DFT results

Q: What does DFT-HSE06 give for a Si vacancy close to the Si(001)/SiO2 interface in model no. 3 (4.8 Å into the Si from interface 2, at a site bonded to 4 Si) (remark: one site in one model; this method missed its lab check)?
A: The isotropic part of the 29Si hyperfine tensor at the atom with the largest spin, charge state +1 is -248.1 MHz.

Q: What does DFT-HSE06 give for an O vacancy with 2 La in place of Hf and Zr beside it near the interface of orthorhombic Hf0.5Zr0.5O2(100) on amorphous SiO2 (located 0.3 Å inside the orthorhombic Hf0.5Zr0.5O2 layer from interface 1) (remark: one site in one model; this method missed its lab check)?
A: The isotropic part of the 29Si hyperfine tensor at the atom with the largest spin, charge state -1 is -1432.8 MHz.

Q: What does DFT-HSE06 give for an O vacancy near the interface of a SiO2 layer on the polar faces of GaN (N-face (000-1) GaN/a-SiO2 interface 2, site 4.8 Å into the SiO2, bonded to 2 Si) (remark: one site in one model; this method missed its lab check)?
A: The isotropic part of the 29Si hyperfine tensor at the atom with the largest spin, charge state +1 is -1405.5 MHz.

Task: estimate the DFT-HSE06 result for a Si dangling bond (backed by three Si, a model of the Pb1 centre) with added O near the interface of Si4O5N2 on Si(001) (1.1 Å into the Si from interface 2) (remark: one site in one model; the passivant also bonds to other atoms; this method missed its lab check).
Answer: isotropic part of the 29Si hyperfine tensor at the atom with the largest spin, charge state 0 -339.4 MHz

Task: estimate the DFT-HSE06 result for an O vacancy near the interface of nitrided SiO2 on the polar faces of 4H-SiC (4.6 Å into the amorphous SiO2 from interface 1, the Si face, (0001), of 4H-SiC against nitrided SiO2, at a site bonded to 2 Si) (remark: one site in one model; this method missed its lab check).
Answer: isotropic part of the 29Si hyperfine tensor at the atom with the largest spin, charge state +1 -1039.3 MHz

Q: What does DFT-HSE06 give for interstitial-type H defect near the boundary of non-crystalline HfO2 on non-crystalline SiO2 (depth of 2.5 Å in amorphous SiO2 from interface 2, 1 O neighbor(s) in charge state +1, 1 Si neighbor(s) in charge state -1) (remark: one site in one model; the H stays a proton, with its electrons on the stack's own atoms; this method missed its lab check)?
A: The isotropic part of the 29Si hyperfine tensor at the atom with the largest spin, charge state 0 is -1190.2 MHz.

Q: What does DFT-HSE06 give for a near-interface dangling-bond defect on a Si atom bonded to two other Si atoms and one O, in La-doped HfO2/SiO2 on (001) silicon (in the silicon layer, 0.4 Å away from interface 4 with SiO2, bottom (001) face) (remark: one site in one model; this method missed its lab check)?
A: The isotropic part of the 29Si hyperfine tensor at the atom with the largest spin, charge state 0 is -483.0 MHz.

Q: What does DFT-HSE06 give for a Si dangling bond (backed by three N) near the interface of SiO2 on Si3N4 (model 2) (5.4 Å into the a-Si3N4 from interface 1) (remark: one site in one model; this method missed its lab check)?
A: The isotropic part of the 29Si hyperfine tensor at the atom with the largest spin, charge state 0 is -887.8 MHz.

Task: estimate the DFT-HSE06 result for a Si vacancy near the interface of coherently strained Si0.75Ge0.25 on a Si(001) substrate (z = 0.7 Å into Si0.75Ge0.25, with z = 0 at interface 1, site surrounded by 1 Ge and 3 Si nearest neighbours) (remark: one site in one model; this method missed its lab check).
Answer: isotropic part of the 29Si hyperfine tensor at the atom with the largest spin, charge state +1 -265.0 MHz

Q: What does DFT-HSE06 give for interstitial-type H defect near the boundary of non-crystalline Al2O3 on non-crystalline SiO2 (depth of 0.3 Å in amorphous SiO2 from interface 2, 1 O neighbor(s) in charge state +1, 1 Al neighbor(s) in charge state -1) (remark: one site in one model; the H stays a proton, with its electrons on the stack's own atoms; this method missed its lab check)?
A: The isotropic part of the 29Si hyperfine tensor at the atom with the largest spin, charge state 0 is -1158.5 MHz.

Q: What does DFT-HSE06 give for a Ga dangling bond (backed by three N) with Si in place of the Ga near the interface of Si3N4 on the polar faces of GaN (0.6 Å inside GaN from interface 1, Si3N4/GaN on the (0001) Ga face) (remark: one site in one model; this method missed its lab check)?
A: The isotropic part of the 29Si hyperfine tensor at the atom with the largest spin, charge state +1 is -670.6 MHz.

Q: What does DFT-HSE06 give for an O vacancy near the interface of SiO2 on a Si0.5Ge0.5(001) layer strained to the Si lattice (a-SiO2 side, 2.7 Å from interface 1, site with 2 Si nearest neighbors) (remark: one site in one model; this method missed its lab check)?
A: The isotropic part of the 29Si hyperfine tensor at the atom with the largest spin, charge state +1 is -1099.2 MHz.